Computed values

Calculations on neutral Vac_Ba (site 1 of 2) in 6H-perovskite Ru2CaBa3O9 (30-atom cell, chemical potentials of the pure elements) with PET-OMat-S (machine-learned potential) yield an E_f of 6.24 eV.
Calculations on neutral Vac_O in spinel sodium molybdate (28-atom cell, chemical potentials of the pure elements) with r2SCAN yield an E_f of 5.30 eV.
With PBE, we obtain for neutral N_i in Sn3Cu2Au (P-1) (24-atom cell, chemical potentials of the pure elements) (remark: doubtful: it includes the strain energy of another functional's geometry) an E_f of 2.91 eV.
Calculations on a neutral Au vacancy in MoSi2-type AlAu2 (I4/mmm) (27-atom cell, Al-rich) with PBEsol (remark: doubtful: it includes the strain energy of another functional's geometry) yield an E_f of 0.65 eV.
Calculations on neutral N_i in Al6P5N (P31m) (36-atom cell, chemical potentials of the pure elements) with r2SCAN (remark: doubtful) yield an E_f of 1.07 eV.
Calculations on neutral Vac_Cl in CrAgCs2Cl6 (P-3m1) (30-atom cell, chemical potentials of the pure elements) with PBE yield an E_f of 2.10 eV.
Calculations on neutral P_As (site 3 of 3) in Be4Ca2As3P (P1) (50-atom cell, chemical potentials of the pure elements) with PBE+D3 (remark: doubtful: it includes the strain energy of another functional's geometry) yield an E_f of -0.29 eV.
Calculations on a neutral Nb vacancy in ilmenite-type LiNbO3 (R-3) (40-atom cell, from the pure elements) with PBE (remark: doubtful: it includes the strain energy of another functional's geometry) yield an E_f of 15.76 eV.
Calculations on a neutral Br vacancy in VBrCl (Cm) (36-atom cell, from the pure elements) with optB88-vdW (remark: doubtful: it includes the strain energy of another functional's geometry) yield an E_f of 3.96 eV.
With r2SCAN, we obtain for neutral Vac_Nb (site 3 of 3) in ordered Ta0.25Nb0.75N (Pmm2) (32-atom cell, chemical potentials of the pure elements) an E_f of 2.28 eV.
With PBE, we obtain for neutral Vac_Y in a sheet of yttrium(III) selenide (35-atom cell, Y-rich growth conditions) an E_f of 7.55 eV.
With vdW-DF-cx, we obtain for neutral H_i in titanium dioxide-II (24-atom cell, O-rich growth conditions) (remark: doubtful: it includes the strain energy of another functional's geometry) an E_f of 0.47 eV.